## Cu3Mn4S8 (space group Cm)
r2SCAN meta-GGA results
rigidity modulus: 29.3 GPa
modulus of elasticity in tension: 76.9 GPa
Poisson ratio (ν): 0.31
D_calc: 4.17 g/cc
bulk modulus under hydrostatic loading: 66.1 GPa
universal anisotropy factor A_U: 0.58

## AuSi2Y (space group P2_1/m)
r2SCAN meta-GGA results
imaginary part of the interband dielectric function at 0.5 eV: 72
imaginary part of the interband dielectric function at 0.75 eV: 47
imaginary part of the interband dielectric function at 1 eV: 37
imaginary part of the interband dielectric function at 1.25 eV: 30
imaginary part of the interband dielectric function at 1.5 eV: 26
imaginary part of the interband dielectric function at 2 eV: 23

## O6PbTi2 (space group C2/m)
r²SCAN shifted to the HSE06 gap results
theoretical onset–gap separation (E_onset − E_gap): 0.46 eV
optical absorption edge at 10 μm⁻¹ (direct transitions only): 2.86 eV
direct absorption coefficient at 589 nm: 0.00 per μm
ideal solar cell efficiency η (thickness L = 0.5 μm, direct absorption): 7.9 %

## C24H16HgMn2N4S6Sb2 (space group P-1)
HSE06 hybrid DFT results
theoretical E_g (direct): 2.04 eV
theoretical band gap in the presence of spin-orbit coupling: 2.01 eV

## CaSc5In6 (space group Immm)
r2SCAN meta-GGA results
Drude plasma energy ħΩ_p: 3.04 eV
root mean square (RMS) electron velocity on the Fermi surface: 3.96 ×10⁵ m/s
electrical resistivity times electron MFP: 24.5 ×10⁻¹⁶ Ω m²
ħω_p,min: 2.99 eV
ω_p,max: 3.06 eV
product of resistivity and electron mean free path along the most favourable axis: 22.9 ×10⁻¹⁶ Ω m²

## Ti7VN8 (space group Fm-3m)
r2SCAN meta-GGA results
net magnetic moment μ: 0.1 μB/atom

## cubic Ba2BiTaO6 (space group Fm-3m)
r²SCAN shifted to the HSE06 gap results
RI (long-wavelength limit): 2.18
electronic contribution to the dielectric constant: 4.74
refractive index at 589 nm: 2.25
Abbe no.: 23
optical absorption edge at 1 μm⁻¹ (direct transitions only): 3.83 eV
theoretical onset–gap separation (E_onset − E_gap): 0.11 eV

## Tl3CaMn2Cl9 (space group P-3m1)
r²SCAN+U+rVV10 shifted to the HSE06 gap results
RI (long-wavelength limit): 1.90
electronic contribution to the dielectric constant: 3.62
refractive index at 589 nm: 1.95
birefringence Δn at long wavelengths: 0.002
birefringence Δn at 589 nm: 0.002
Abbe no.: 30